DFT results

crystal; space group; case; method; remark; result; experiment
cinnabar (HgS); P3221; at 1.5 GPa; HSE06+D3; -; theoretical band gap 2.2 eV; HgS (hexagonal, P3121) at ambient pressure: band gap = 2.0 eV (300 K)
MnNiV2O7; C2; -4.5% uniaxial strain along [001], other dimensions held; DFT (r2SCAN); "not the ground state; doubtful"; energy relative to the unstrained cell 16.20 meV/atom; -
orthorhombic PtU; Cmcm; under biaxial strain of +3.6% in the (001) plane; PBEsol+SOC; doubtful: a label or description may not fit the structure that was computed; net moment 0.3 μB per atom; unstrained PtU (CrB type, Cmcm): saturation moment per atom = 0.113 μB
YFeC2; Cc; -; DFT (r2SCAN); -; "density 5.851 g/cm³; mean distance to the nearest neighbour 1.830 Å; lattice constant a 5.174 Å; lattice constant b 5.184 Å; lattice constant c 7.267 Å; β of the conventional cell 100.6 °"; -
LaLuSe3; Pnma; -; hybrid DFT (HSE06); -; energy of formation -2.2 eV per atom; -
Pd4CuAgSn2; P4/nmm; -; PET-OMat-S (machine-learned potential); -; volume 16 Å³ per atom; -
tetragonal HgCu₂SiS₄; I-42m; -; hybrid DFT (HSE06); -; theoretical band gap 1.7 eV; -
cubic InCu₇; Fm-3m; -; PET-OMat-S (machine-learned potential); -; energy of formation 0.0 eV per atom; -
monoclinic PbSe₃; P2₁/m; -; MS2; doubtful: it includes the strain energy of another functional's geometry; energy of formation -0.1 eV per atom; -
SrLaFe2O5; P4/mmm; -; r²SCAN+rVV10; -; "density of states within about 0.2 eV of the Fermi level 0.240 states/eV per atom; spin polarisation near the Fermi level -63.23 %; largest spin moment on one atom 3.683 μB"; -
monoclinic GaIn₂AlP₃Sb; Pm; -; DFT (r2SCAN); -; volume 25 Å³ per atom; -
orthorhombic CrZrSi₄C₆; Pmm2; under uniaxial strain of -1% in the [001] direction; DFT (r2SCAN); -; "longest distance from Cr to its first shell of neighbours 1.963 Å; mean transverse strain 0.313 %"; -
PbI2; -; sheet, -0.5% biaxial strain in its plane; DFT (r2SCAN); -; theoretical smallest direct gap 3.297 eV; -
monoclinic Pd₇Pt₃Fe₂; C2/m; -; DFT (PBEsol); -; volume 14 Å³ per atom; -
Y2Ga4ScAlN8; Amm2; -2% uniaxial strain along [001]; hybrid DFT (HSE06); -; theoretical band gap 2.7 eV; -
rhombohedral Li₄Sc₄Te₇Se; R3m; -; DFT (PBEsol); -; volume 25 Å³ per atom; -
BaAg2SiO3Se; Cmm2; +2% biaxial strain in the (100) plane, other dimensions held; hybrid DFT (HSE06); -; theoretical band gap 1.2 eV; -
Hf2Ir2Co2GaAl; P-4m2; -1.6% biaxial strain in the (001) plane; DFT (r2SCAN); -; "density of states within about 0.2 eV of the Fermi level 0.248 states/eV per atom; spin polarisation near the Fermi level 98.87 %; largest spin moment on one atom 1.233 μB"; -
Mo3VSe3Te5; P3m1; -; r²SCAN+rVV10; -; "density of states within about 0.4 eV of the Fermi level 0.129 states/eV per atom; spin polarisation near the Fermi level 21.52 %; largest spin moment on one atom 1.181 μB"; -
rock-salt CaO; -; -3.6% biaxial strain in (110), no Poisson relaxation; rVV10; -; "hole mass (harmonic mean over directions) 0.846 m_e; energy relative to the unstrained cell 33.97 meV/atom; mean in-plane stress, positive in tension -11.68 GPa"; -
orthorhombic Rh₃B₂; Imma; -; MACE-MPA-0 (machine-learned potential); -; lowest optical phonon at the zone centre (negative if imaginary) 81.88 cm⁻¹; -
RhCo2Ru2Al5; P4/mmm; -; hybrid DFT (HSE06); -; "elastic constant C44 133.8 GPa; Poisson's ratio (Hill average) 0.235; longitudinal speed of sound in a polycrystal 7.232 km/s; transverse speed of sound in a polycrystal 4.255 km/s; elastic Debye temperature 606.9 K"; -
MgTiRh4Zn2; I-4m2; -; DFT (PBEsol); -; theoretical band gap 0.0 eV; -
tetragonal HfRb₂ClBr₅; I4mm; -; PET-OMAD-S (machine-learned potential); -; energy of formation -1.8 eV per atom; -